Simulation summary

| compound | symmetry | system | functional | remark | result |
|---|---|---|---|---|---|
| CaBi2HfO6 | R3 | Cr on Hf's site | HSE06 hybrid DFT | further charges may be stable | transition level above valence band (+2/+1) 0.86 eV; transition level below conduction band (+2/+1) 3.43 eV; transition level above valence band (+1/0) 0.99 eV; transition level below conduction band (+1/0) 3.29 eV; transition level above valence band (0/-1) 1.23 eV; transition level below conduction band (0/-1) 3.06 eV |
| Li$_2$O$_2$Pd | Immm | lithium on the palladium site, in the growth that favours it most | r2SCAN with HSE06 band edges | further charges may be stable | formation energy with Fermi level at valence band top (charge 0) 0.64 eV; formation energy with Fermi level at valence band top (charge -1) 1.49 eV |
| copper(I) sulfate | Fddd | (011) slab, Cu termination above O, from the bulk band edges | HSE06 hybrid DFT | - | ionization energy 6.03 eV |
| platinum | - | - | r2SCAN meta-GGA | - | nearest neighbours (Pt–Pt) 2.79 Å |